Simulation summary

At the r2SCAN level, lithium neodymium zinc antimonide (Li$_5$Nd$_2$Zn$_3$Sb$_6$) in R3m, No. 160 shows a density of 5.33 g/cm³, an energy above competing phases of 36 meV/atom and a states at Fermi level of 0.22 per eV per atom.
At the PBE level, HfCuGa in P-6m2 shows a density of 10.49 g/cm³, an energy above competing phases of -39 meV/atom, a cohesive energy of 4.58 eV/atom and a states at Fermi level of 0.28 per eV per atom.
Experiment gives PdCl2 (Pnnm) a density of 4 g/cm³ (rhombic). Experiment gives PdCl2 (phase not stated) a cohesive energy of 2.83 eV per atom (heats of formation). At the r²SCAN+rVV10 level, alpha-palladium(II) chloride shows a density of 4.37 g/cm³, an energy above competing phases of 36 meV/atom and a cohesive energy of 3.03 eV/atom.
Measurements on GaAsO4 (P3121) find a density of 4.2 g/cm³ (hexagonal). At the r2SCAN level, alpha-quartz-type gallium arsenate shows a density of 4.20 g/cm³, an energy above competing phases of -60 meV/atom and a cohesive energy of 4.50 eV/atom.
According to PBE, sodium cadmium oxide (Na$_2$Cd$_2$O$_3$) in I4$_1$md, No. 109 has a density of 4.74 g/cm³, an energy above competing phases of -33 meV/atom and a cohesive energy of 3.03 eV/atom.
As measured, NbTe2 (hexagonal) has a density of 7.6 g/cm³ (298 K). According to r²SCAN+rVV10, niobium ditelluride (NbTe$_2$) in P2/m, No. 10 has a density of 7.08 g/cm³, an energy above competing phases of 27 meV/atom, a cohesive energy of 4.45 eV/atom and a states at Fermi level of 0.40 per eV per atom.
According to r2SCAN, Ta2V3Os2Si in Pm has a density of 13.14 g/cm³, a cohesive energy of 6.71 eV/atom and a states at Fermi level of 1.07 per eV per atom.
At the optB88-vdW level, BaSrCaBr6 in P312 shows a density of 3.63 g/cm³.